First-principles data

CdHg₄Te₅ (I-4, tetragonal), neutral Cd antisite on the Te site (next to 4 Hg), 30-atom host supercell, chemical potentials taken from the elemental phases by vdW-DF-cx (remark: doubtful: it includes the strain energy of another functional's geometry) -> energy of formation 2.48 eV
Tl₂MnCl₂Br₄ (I4/mmm, tetragonal), (101) slab, film thickness 5.7 Å by PBEsol -> surface energy γ 0.06 J m⁻²
TiMo2NbTe4Se4 (Pm) by optB88-vdW -> electronic density of states near the Fermi level (within about 0.4 eV) 0.654 states/eV per atom
CaNi₄Si₂ (P4₂/mnm, tetragonal) by PBEsol -> mean atomic volume 13.0 Å³ per atom
Zr₂FeAl₃ (R-3m, rhombohedral) by PBEsol+DMFT -> highest long-lived on-site d-electron moment in the paramagnetic (PM) phase 1.331 Bohr magnetons, largest instantaneous d-electron local moment 2.126 Bohr magnetons
In₃Ga₃S₂Te₄ (Cm, monoclinic), nanosheet, 2 monolayers by rVV10 -> me* 0.29 m_0
MgZn₇SSe₇ (Cm, monoclinic) by PBEsol -> G_VRH 26.83 GPa, Young's modulus (Voigt–Reuss–Hill average) 70.62 GPa, Poisson's ratio (Voigt–Reuss–Hill average) 0.316
NaYSSe (R3m, rhombohedral) by MACE-MPA-0 (machine-learned potential) -> formation energy per atom -1.79 eV per atom
Li₄Ba₄Bi₃Sb (I4mm, tetragonal) by r2SCAN -> formation energy per atom -1.07 eV per atom
CaLa6Te8 (I4/mmm), neutral Ca-on-La antisite, 30-atom cell by r²SCAN+SOC (remark: doubtful) -> electronic density of states near the Fermi level (within about 0.4 eV) 0.428 states/eV per atom
Yb3GdCu8 (P-4m2) by PBEsol (remark: 4f moments left out) -> net magnetic moment μ 0.60 μB per atom
MgBe₂Se₃ (Cc, monoclinic), (010) slab, film thickness 11.5 Å by PBEsol -> CBM depth below vacuum 3.14 eV
Hf2Sn2S5Se3 (P3m1), neutral S vacancy (site 5 of 5), 48-atom cell, from the pure elements by LDA (remark: doubtful: it includes the strain energy of another functional's geometry) -> energy of formation 4.30 eV
HgZn₃Se₂Te₂ (R3m, rhombohedral) by MACE-MPA-0 (machine-learned potential) -> G_VRH 18.25 GPa, Young's modulus (Voigt–Reuss–Hill average) 48.15 GPa, C11 72.08 GPa, C12 31.53 GPa, C13 26.98 GPa, C33 85.14 GPa
Sr2Cu (Pnma), (010) surface, 4.3 Å film by HSE06 (remark: doubtful: it includes the strain energy of another functional's geometry) -> surface energy γ 0.49 J m⁻²
Mg₄La₅Ag (P4/mmm, tetragonal), neutral interstitial Ag, 40-atom host supercell, chemical potentials taken from the elemental phases by vdW-DF2 (remark: doubtful: it includes the strain energy of another functional's geometry) -> energy of formation 1.31 eV
La₂Sb (P4/nmm, tetragonal), (101) slab, film thickness 12.3 Å by r2SCAN -> mean nearest-neighbor separation 3.292 Å, extent of the slab's atomic coordinates along the surface normal 10.60 Å, minimum nearest-neighbour distance 3.167 Å
Ga3Al3As4Sb2 (Pmm2), neutral Ga-on-Sb antisite (site 2 of 2), 24-atom cell by r2SCAN -> average outward relaxation of the first-neighbor shell around the defect -0.090 Å, maximum atomic displacement in the host lattice 0.132 Å
Pb₅SnSe₆ (Amm2, orthorhombic), nanosheet, 2 monolayers by HSE06 -> calculated energy gap 1.44 eV
Nb₄Se₇S (P3m1, trigonal) by GFN1-xTB (tight binding) (remark: doubtful: it relaxed to a cell whose proportions differ from the given one's by over 8%) -> calculated energy gap 0.00 eV
Ti5Zn2Ga5 (C2/m), neutral Zn vacancy, 36-atom cell, from the pure elements by optPBE-vdW (remark: doubtful: it includes the strain energy of another functional's geometry) -> energy of formation 0.90 eV
VIr₃ (P6₃/mmc, hexagonal), (0001) slab, film thickness 4.3 Å by r²SCAN+SOC -> surface energy γ 2.64 J m⁻²
A15 W₃Si (Pm-3n, cubic), Ge atom occupying a Si lattice site, 25% Ge doping by v2-sregTM -> electronic density of states near the Fermi level (within about 0.4 eV) 0.431 states/eV per atom
Ga₂NP (Cm, monoclinic), (010) slab, film thickness 8.8 Å by r²SCAN+rVV10 -> CBM depth below vacuum 4.24 eV